ωB97M-V/SMD//B3LYP-D4 run on the first transition state in the aqueous oxidation of the In-P bond of In(OH)2(H2O)-PH2 (a cluster model of InP) by H2O2, 1 further explicit water, etchant at 1 mol/L, multistep oxidation; at this point: P-O forms, O-O breaks and H transfer (remark: probably too high, as this functional overestimates saddles with a long O-O bond) finished: bond order (Wiberg) of the In–P linkage to the departing fragment = 0.78, IAO net charge q(In) of the central atom = 1.37 e, IAO-derived partial atomic charge on the P being displaced = -0.07 e